First-principles data

| Compound | Symmetry | Case | Theory | Remark | Result |
|---|---|---|---|---|---|
| lone molybdenum adatom on a pseudomorphic Cu monolayer film on Ru(0001) | - | - | r²SCAN+rVV10 | the adatom is metastable, as it's lower once it enters or rearranges the surface; it's partly embedded in the top layer; the added element's arrangement is assumed | nearest Ru neighbor distance at the minimum-energy binding site 2.20 Å; adatom height at the lowest-energy site, relative to the outermost atom of the clean surface 0.16 Å; Bader charge at the most stable site 0.66 e; absolute value of the Hirshfeld-projected spin moment on the adatom, most stable site 0.00 μB |
| aqueous [Al(C6H16NO3)(OH)(H2O)4]³⁺ | - | octahedral, singlet, ligand bound by 1 alcohol OH, protonated at alcohol O ×2, amine N and coordinated alcohol O; ligand, in any protonation state: triethanolamine | B3LYP-D4/C-PCM with no outer waters | - | highest ν_harm 3847 cm^-1 |
| non-crystalline InGaZnO4 | - | O atom (bonded to 2 In and 1 Ga; to 2 In and 2 Ga without the defect; 3.30 Å from the defect) at an O vacancy holding one H (charge -1; as H on metal; the missing O was bonded to 1 Ga and 3 Zn; nearest metals Zn at 1.8 Å, Zn at 1.9 Å, Zn at 2.0 Å, Ga at 3.0 Å and In at 3.3 Å) | LAK on r²SCAN geometries | such values missed their lab check; a learned potential made the glass; it may ionize in a larger cell; metals trap two of the electrons, and in HSE06 such forms are almost never as stable as charge +1 | ¹⁷O QCC (C_Q) 4.12 MHz |
| a-WO3 surface (4.1 OH nm⁻²) representing the native oxide of tungsten | - | reaction BuPO3H2 → PC4H11O3(H)* (in which the surface's O-H bond parts, with what it took from the surface in brackets; BuPO3H2 = butylphosphonic acid), 1.46 nm² supercell, gas pressure 10 Pa | transition-state theory on optB88-vdW//r²SCAN+rVV10 | r2SCAN+rVV10 missed its lab check on sticking probabilities; no saddle was found; one patch of a glass that a learned potential made; the product can fall back, so it assumes a further step that takes 1 s | base-10 logarithm of the per-site net rate in s⁻¹ at 150 °C, assuming no competing reactions 4.2; base-10 logarithm of the per-site net rate in s⁻¹ at 250 °C, assuming no competing reactions 0.5; base-10 logarithm of the per-site net rate in s⁻¹ at 350 °C, assuming no competing reactions -2.2; base-10 logarithm of the per-site net rate in s⁻¹ at 450 °C, assuming no competing reactions -4.3 |
| monoclinic HfO2 | - | point defect Re_{Hf}, total magnetic moment 2 μB for q = +1 and 3 μB for q = 0 | r²SCAN | a lower electronic state was found; such barriers missed their lab check, and real ones can be far lower | Marcus barrier for electron capture in charge state +1 0.10 eV |
| porous organosilica glass (SiCOH) with Me/Si = 2/3 (simulation cell: Si27C18O45H54) | - | reaction Si-CH3 + H2 → Si-H + CH4 of one molecule with one Si-CH3 bond, for one 1.84 Å Si–C bond selected for low transition-state energy, attacked Si coordinated by 3 O and 1 C, leaving C by 3 H and 1 Si, at 109°, 111° and 112° to the breaking bond | r²SCAN on r²SCAN+rVV10 geometries | the same calculation in r2SCAN+rVV10 missed its lab check on reaction energies; the glass is a bond-switching model | energy change on reaction (starting from the free gas and the empty glass, by-product lost to the gas phase, negative if energetically favoured) -0.16 eV |
| alpha-quartz SiO2 | P3221 | interstitial F next to interstitial H, net spin 1 μB at charge +1 and 0 μB at charge 0, in a metastable form at charge 0 | r²SCAN | one charge would lose its carrier to a band; from an extrapolated curve; such values missed their lab check | lattice relaxation energy in charge state +1, starting from the relaxed structure of charge state 0 1.26 eV; electron–phonon coupling strength (Huang–Rhys factor) in charge state +1, from the geometry of charge state 0 30 |
| aqueous cleavage of the B-O bond of [B(OH)2F-OSiH3]⁻ (a cluster model of borosilicate glass) by H3PO4 | - | dissociative route in 1 M etchant with 3 extra explicit solvent waters | LC-ωPBE-D3(BJ)/SMD//B3LYP-D4 | this method missed its lab check | Gibbs free energy barrier at 25 °C (largest rise from the reactants or any preceding minimum) 39.4 kJ mol⁻¹; log10(k_Eyring/s⁻¹) per bond at 25 °C with 1 mol/L etchant 5.9 |
| W | Im-3m | W vacancy | RPBE + defect scattering theory | spin-orbit coupling would change it | residual resistivity increase per at.% of defects, dilute limit 12.4 μΩ cm per at.% |
| amorphous In-Ga-Zn-O (In:Ga:Zn = 3:2:1) | - | In atom (bonded to 6 O at 2.09 to 2.26 Å), quenched sample no. 1, free of defects | r²SCAN | such values missed their lab check, which had only other elements; a learned potential made the glass | C_Q(¹¹⁵In) -159 MHz; asymmetry parameter η of the electric field gradient tensor 0.26 |
| the gas-phase reaction Al(CH3CH(CH2)CH3)2F → Al(CH3CH(CH2)CH3)2 + F | - | - | r²SCAN-D4//PBE0-D3(BJ) | not checked against measurements | enthalpy of reaction at 298 K 656.0 kJ mol⁻¹ |
| NiSi | Pnma | point defect Co_{i} | optB86b-vdW on r²SCAN geometries | not checked against measurements; it pushes an atom of Ni off its site | heat of solution of Co from bulk cobalt 0.48 eV |
| gas-phase reaction Ti(MeCp)Et3 → Ti(MeCp)Et2 + Et | - | - | PBE0-D3(BJ) | - | Ti-C bond length to the leaving ligand in the reactant 2.095 Å; total Mayer-Wiberg bond order to the leaving ligand 0.82; relaxed force constant of the cleaved bond, before cleavage 167 N/m; Bader charge of the leaving ligand in the reactant -0.48 e; electronic dissociation energy to frozen fragments 281 kJ mol⁻¹ |
| body-centered cubic Mo | - | - | r²SCAN + Boltzmann transport | - | electron-phonon resistivity ρ_e-ph at T = 295 K 5.29 μΩ·cm; electron-phonon resistivity ρ_e-ph at T = 373 K 6.91 μΩ·cm; electron-phonon resistivity ρ_e-ph at T = 673 K 13.0 μΩ·cm |
| CH3N* → CH3* + N* on the Si-terminated NiSi2(111) surface | - | - | optB88-vdW//rev-vdW-DF2 | not checked against measurements | reaction energy for separately adsorbed reactants and products -0.25 eV |
| rutile TiO2 supercell of 8 formula units with 1 Ti replaced by Be and another 1 Be added interstitially | - | most favorable arrangement found, P1 symmetry, no external stress | r²SCAN+rVV10 | not checked against measurements; the rutile cell is partly reconstructed | O contribution to the valence band maximum 0.96; Ti-projected weight of the conduction band edge 0.91; O-projected weight of the conduction band edge 0.09 |
| a Si dangling bond (backed by one Ge, one O and one Si) near the interface of HfO2/SiO2 on Si0.75Ge0.25(001) strained to Si | - | 0.6 Å into the Si0.75Ge0.25 from interface 1, the upper (001) face of Si0.75Ge0.25 against SiO2, total charge 0, reaction: Si• + NH3 → Si-NH2 + H | HSE | one path at one site in one model; the bonds that change differ from those named; the released atom ends up bonded, not free; the products have a lower arrangement; not checked against measurements | energy change from the isolated neutral dangling bond and gaseous NH3 to the final state 0.36 eV |
| dimerized Si(100)-(2×1) surface saturated with one H atom per dimer atom | - | reaction MoOF4 → MoOF3* + F* (opening one of the surface's Si-Si bonds), supercell area of 1.18 nm² | optB88-vdW//r²SCAN+rVV10 | r2SCAN+rVV10 missed its lab check on barriers; a lower path may exist; a spin crossing wasn't calculated; a structure isn't fully relaxed | transition-state energy relative to the separated reactants 0.67 eV |
| reaction Rh(acac)2* → Rh(CH3C(O)CHC(CH2)O)(acac)* + H* on Si-terminated MnP-type RhSi(011) (axes b < a < c) | - | acac: acetylacetonate | RPBE//rev-vdW-DF2 | - | energy barrier for the surface reaction from the adsorbed initial state 0.98 eV |
| gas-phase reaction Mo(N(CH3)2)4 → Mo(CH3NCH2)(N(CH3)2)2 + HN(CH3)2 | - | - | RPBE//PBE0-D3(BJ) | not checked against measurements | enthalpy of reaction at 298 K 95.3 kJ mol⁻¹ |
| aqueous-phase H⁺ dissociation step from HSO3⁻ to SO3²⁻ | - | ligand, in any protonation state: sulfite | PBE0-D3(BJ)/SMD//B3LYP-D4 with no outer waters and a literature proton hydration energy | the same calculation in ωB97M-V/SMD missed its lab check; the method's mean absolute error on like measurements is 3.8 log units | pK_a at 25 °C 17.2 |
| TiO2 in the rutile structure | - | (101) film at -2% biaxial strain, space group P21/c, the ideal rutile cell's axes | GGA-PBEsol | the same calculation in r2SCAN+rVV10 missed its lab check; r2SCAN+rVV10 missed a lab check of how strain shifts anatase's soft mode; undoped rutile TiO2 comes out much too soft | wavenumber of the soft transverse optical phonon polarised along a 87 cm^-1; polar soft-mode frequency ω_SM along b 78 cm^-1; soft-mode frequency ω_s in the c direction 87 cm^-1; soft-mode dielectric strength normalised to the sum over all polar phonons (E ∥ a) 0.70; fraction of the b-axis ionic permittivity due to the soft mode 0.21; Δε_soft/ε_ion along c 0.76 |
| beta-Ga2O3 | C2/m | Hg on Ga's site, on the Ga site with 6 O neighbours at a mean 2.00 Å, net spin 1 μB at charge 0 and 0 μB at charge -1 | r²SCAN | the host also self-traps holes; from an extrapolated curve; such barriers missed their lab check, and real ones can be far lower | ΔE_b for hole capture, q = -1 (classical, from potential energy curves along the configuration coordinate) 0.03 eV |
| gaseous Pd(OH) | - | name: hydroxopalladium | ωB97M-V without VV10//ωB97X-D3(BJ) | - | total dipole moment 3.87 D |